{"formula": "amorphous Si75Al25 oxynitride with 47% N", "xc": "r²SCAN+rVV10", "remark": "a learned potential made the glass", "phonon heat capacity C_v(500 K) in the harmonic approximation [J/(g K)]": 0.972, "phonon heat capacity C_v(600 K) in the harmonic approximation [J/(g K)]": 1.04}
{"formula": "amorphous Co81B14W5", "xc": "r2SCAN", "remark": "a learned potential made the glass", "phonon heat capacity C_v(100 K) in the harmonic approximation [J/(g K)]": 0.209, "phonon heat capacity C_v(150 K) in the harmonic approximation [J/(g K)]": 0.287, "phonon heat capacity C_v(200 K) in the harmonic approximation [J/(g K)]": 0.332, "phonon heat capacity C_v(250 K) in the harmonic approximation [J/(g K)]": 0.360, "phonon heat capacity C_v(300 K) in the harmonic approximation [J/(g K)]": 0.377, "phonon heat capacity C_v(400 K) in the harmonic approximation [J/(g K)]": 0.397}
{"formula": "amorphous 25In2O3·42.5SnO2·32.5SiO2", "xc": "r²SCAN+rVV10", "remark": "a learned potential made the glass", "phonon heat capacity C_v(500 K) in the harmonic approximation [J/(g K)]": 0.495, "phonon heat capacity C_v(600 K) in the harmonic approximation [J/(g K)]": 0.515}
{"formula": "amorphous 94.2TiO2·5.8Nb2O5", "xc": "r²SCAN+rVV10", "remark": "a learned potential made the glass", "phonon heat capacity C_v(100 K) in the harmonic approximation [J/(g K)]": 0.237, "phonon heat capacity C_v(150 K) in the harmonic approximation [J/(g K)]": 0.381, "phonon heat capacity C_v(200 K) in the harmonic approximation [J/(g K)]": 0.496, "phonon heat capacity C_v(250 K) in the harmonic approximation [J/(g K)]": 0.583, "phonon heat capacity C_v(300 K) in the harmonic approximation [J/(g K)]": 0.648, "phonon heat capacity C_v(400 K) in the harmonic approximation [J/(g K)]": 0.731}
{"formula": "Fe59Ni17B24 metallic glass", "xc": "r2SCAN", "remark": "a learned potential made the glass", "phonon heat capacity C_v(100 K) in the harmonic approximation [J/(g K)]": 0.230, "phonon heat capacity C_v(150 K) in the harmonic approximation [J/(g K)]": 0.333, "phonon heat capacity C_v(200 K) in the harmonic approximation [J/(g K)]": 0.396, "phonon heat capacity C_v(250 K) in the harmonic approximation [J/(g K)]": 0.437, "phonon heat capacity C_v(300 K) in the harmonic approximation [J/(g K)]": 0.464, "phonon heat capacity C_v(400 K) in the harmonic approximation [J/(g K)]": 0.496}
{"formula": "a-Ag19Se81", "xc": "r²SCAN+rVV10", "remark": "a learned potential made the glass", "phonon heat capacity C_v(500 K) in the harmonic approximation [J/(g K)]": 0.291, "phonon heat capacity C_v(600 K) in the harmonic approximation [J/(g K)]": 0.293}
{"formula": "Ti64Ni36 metallic glass", "xc": "r2SCAN", "remark": "a learned potential made the glass", "phonon heat capacity C_v(500 K) in the harmonic approximation [J/(g K)]": 0.469, "phonon heat capacity C_v(600 K) in the harmonic approximation [J/(g K)]": 0.473}
{"formula": "amorphous C72H28 at 2.498 g/cm³", "xc": "r²SCAN+rVV10", "remark": "a learned potential made the glass; the glass is under strong stress", "phonon heat capacity C_v(500 K) in the harmonic approximation [J/(g K)]": 1.42, "phonon heat capacity C_v(600 K) in the harmonic approximation [J/(g K)]": 1.66}
{"formula": "a-Ge50Si14Te15Se21", "xc": "r²SCAN+rVV10", "remark": "a learned potential made the glass", "phonon heat capacity C_v(100 K) in the harmonic approximation [J/(g K)]": 0.210, "phonon heat capacity C_v(150 K) in the harmonic approximation [J/(g K)]": 0.257, "phonon heat capacity C_v(200 K) in the harmonic approximation [J/(g K)]": 0.282, "phonon heat capacity C_v(250 K) in the harmonic approximation [J/(g K)]": 0.297, "phonon heat capacity C_v(300 K) in the harmonic approximation [J/(g K)]": 0.305, "phonon heat capacity C_v(400 K) in the harmonic approximation [J/(g K)]": 0.315}
{"formula": "amorphous 77.3ZnO·22.7Ga2O3", "xc": "r²SCAN+rVV10", "remark": "a learned potential made the glass", "phonon heat capacity C_v(100 K) in the harmonic approximation [J/(g K)]": 0.230, "phonon heat capacity C_v(150 K) in the harmonic approximation [J/(g K)]": 0.326, "phonon heat capacity C_v(200 K) in the harmonic approximation [J/(g K)]": 0.399, "phonon heat capacity C_v(250 K) in the harmonic approximation [J/(g K)]": 0.454, "phonon heat capacity C_v(300 K) in the harmonic approximation [J/(g K)]": 0.494, "phonon heat capacity C_v(400 K) in the harmonic approximation [J/(g K)]": 0.544}
{"formula": "a-Si0.79B0.21O1.175N0.48", "xc": "r²SCAN+rVV10", "remark": "a learned potential made the glass", "phonon heat capacity C_v(100 K) in the harmonic approximation [J/(g K)]": 0.235, "phonon heat capacity C_v(150 K) in the harmonic approximation [J/(g K)]": 0.388, "phonon heat capacity C_v(200 K) in the harmonic approximation [J/(g K)]": 0.523, "phonon heat capacity C_v(250 K) in the harmonic approximation [J/(g K)]": 0.641, "phonon heat capacity C_v(300 K) in the harmonic approximation [J/(g K)]": 0.742, "phonon heat capacity C_v(400 K) in the harmonic approximation [J/(g K)]": 0.898}
{"formula": "amorphous Zr50Te50 oxide", "xc": "r²SCAN+rVV10", "remark": "a learned potential made the glass", "phonon heat capacity C_v(500 K) in the harmonic approximation [J/(g K)]": 0.475, "phonon heat capacity C_v(600 K) in the harmonic approximation [J/(g K)]": 0.490}
{"formula": "amorphous Ga50Zn50 oxide", "xc": "r²SCAN+rVV10", "remark": "a learned potential made the glass", "phonon heat capacity C_v(500 K) in the harmonic approximation [J/(g K)]": 0.576, "phonon heat capacity C_v(600 K) in the harmonic approximation [J/(g K)]": 0.594}
{"formula": "amorphous 88.3SiO2·6.1B2O3·5.6Li2O", "xc": "r²SCAN+rVV10", "remark": "a learned potential made the glass", "phonon heat capacity C_v(500 K) in the harmonic approximation [J/(g K)]": 1.03, "phonon heat capacity C_v(600 K) in the harmonic approximation [J/(g K)]": 1.10}
{"formula": "amorphous 60.3HfO2·25.4TiO2·5.8Al2O3·8.5SiO2", "xc": "r²SCAN+rVV10", "remark": "a learned potential made the glass", "phonon heat capacity C_v(100 K) in the harmonic approximation [J/(g K)]": 0.138, "phonon heat capacity C_v(150 K) in the harmonic approximation [J/(g K)]": 0.212, "phonon heat capacity C_v(200 K) in the harmonic approximation [J/(g K)]": 0.273, "phonon heat capacity C_v(250 K) in the harmonic approximation [J/(g K)]": 0.320, "phonon heat capacity C_v(300 K) in the harmonic approximation [J/(g K)]": 0.355, "phonon heat capacity C_v(400 K) in the harmonic approximation [J/(g K)]": 0.402}
{"formula": "a-Si52B42C6 (density 2.485 g/cm³)", "xc": "r²SCAN+rVV10", "remark": "a learned potential made the glass", "phonon heat capacity C_v(500 K) in the harmonic approximation [J/(g K)]": 1.06, "phonon heat capacity C_v(600 K) in the harmonic approximation [J/(g K)]": 1.11}
{"formula": "amorphous 29.3Y2O3·49.6SiO2·21.1Al2O3", "xc": "r²SCAN+rVV10", "remark": "a learned potential made the glass", "phonon heat capacity C_v(500 K) in the harmonic approximation [J/(g K)]": 0.718, "phonon heat capacity C_v(600 K) in the harmonic approximation [J/(g K)]": 0.752}
{"formula": "amorphous La54Hf46 oxynitride with 15% N", "xc": "r²SCAN+rVV10", "remark": "a learned potential made the glass", "phonon heat capacity C_v(100 K) in the harmonic approximation [J/(g K)]": 0.140, "phonon heat capacity C_v(150 K) in the harmonic approximation [J/(g K)]": 0.198, "phonon heat capacity C_v(200 K) in the harmonic approximation [J/(g K)]": 0.239, "phonon heat capacity C_v(250 K) in the harmonic approximation [J/(g K)]": 0.269, "phonon heat capacity C_v(300 K) in the harmonic approximation [J/(g K)]": 0.289, "phonon heat capacity C_v(400 K) in the harmonic approximation [J/(g K)]": 0.314}
{"formula": "a-Ge35Te35Se30", "xc": "r²SCAN+rVV10", "remark": "a learned potential made the glass", "phonon heat capacity C_v(100 K) in the harmonic approximation [J/(g K)]": 0.196, "phonon heat capacity C_v(150 K) in the harmonic approximation [J/(g K)]": 0.228, "phonon heat capacity C_v(200 K) in the harmonic approximation [J/(g K)]": 0.243, "phonon heat capacity C_v(250 K) in the harmonic approximation [J/(g K)]": 0.250, "phonon heat capacity C_v(300 K) in the harmonic approximation [J/(g K)]": 0.255, "phonon heat capacity C_v(400 K) in the harmonic approximation [J/(g K)]": 0.260}
{"formula": "a-Ga8Sb48Te44", "xc": "r²SCAN+rVV10", "remark": "a learned potential made the glass", "phonon heat capacity C_v(500 K) in the harmonic approximation [J/(g K)]": 0.206, "phonon heat capacity C_v(600 K) in the harmonic approximation [J/(g K)]": 0.206}
{"formula": "amorphous Si–Ca–O–N (29 at.% Si, 11.3 at.% Ca, 40.6 at.% O and 19.1 at.% N)", "xc": "r²SCAN+rVV10", "remark": "a learned potential made the glass", "phonon heat capacity C_v(500 K) in the harmonic approximation [J/(g K)]": 0.922, "phonon heat capacity C_v(600 K) in the harmonic approximation [J/(g K)]": 0.977}
{"formula": "Ni63Ti21P16 metallic glass", "xc": "r2SCAN", "remark": "a learned potential made the glass", "phonon heat capacity C_v(500 K) in the harmonic approximation [J/(g K)]": 0.463, "phonon heat capacity C_v(600 K) in the harmonic approximation [J/(g K)]": 0.468}
{"formula": "amorphous Nb62Ti20W11Si7 oxide", "xc": "r²SCAN+rVV10", "remark": "a learned potential made the glass; the cells have voids", "phonon heat capacity C_v(100 K) in the harmonic approximation [J/(g K)]": 0.199, "phonon heat capacity C_v(150 K) in the harmonic approximation [J/(g K)]": 0.299, "phonon heat capacity C_v(200 K) in the harmonic approximation [J/(g K)]": 0.378, "phonon heat capacity C_v(250 K) in the harmonic approximation [J/(g K)]": 0.438, "phonon heat capacity C_v(300 K) in the harmonic approximation [J/(g K)]": 0.483, "phonon heat capacity C_v(400 K) in the harmonic approximation [J/(g K)]": 0.544}
{"formula": "a-In19Ge47Se34", "xc": "r²SCAN+rVV10", "remark": "a learned potential made the glass", "phonon heat capacity C_v(100 K) in the harmonic approximation [J/(g K)]": 0.212, "phonon heat capacity C_v(150 K) in the harmonic approximation [J/(g K)]": 0.252, "phonon heat capacity C_v(200 K) in the harmonic approximation [J/(g K)]": 0.271, "phonon heat capacity C_v(250 K) in the harmonic approximation [J/(g K)]": 0.281, "phonon heat capacity C_v(300 K) in the harmonic approximation [J/(g K)]": 0.287, "phonon heat capacity C_v(400 K) in the harmonic approximation [J/(g K)]": 0.293}